First-principles data

wurtzite AlN in P63mc, #186, Ga–Zr complex (Ga(Al)–Zr(Al)), charge 0, spin 1/2, about Cs symmetry, nucleus: Al with 4 N at 1.87 to 1.92 Å, 3.0 Å from the atom with the most spin / PBEsol on HSE06 geometries (remark: the isotropic part lacks core polarization) / ²⁷Al Fermi contact coupling A_iso: 28.7 MHz / axial part b of the aluminum-27 hyperfine interaction (A∥ = A_iso + 2b): 0.28 MHz
corundum (Al2O3), Hf–Si complex (Hf(Al)–Si(Al)), charge -1, spin 1/2, about C3 symmetry, nucleus: Al with 6 O at 1.84 to 1.99 Å, 3.23 Å from the atom with the most spin, mean of 3 alike / PBEsol on HSE06 geometries (remark: this charge is never the stable one; the isotropic part lacks core polarization) / ²⁷Al Fermi contact coupling A_iso: -3.21 MHz / axial part b of the aluminum-27 hyperfine interaction (A∥ = A_iso + 2b): 0.50 MHz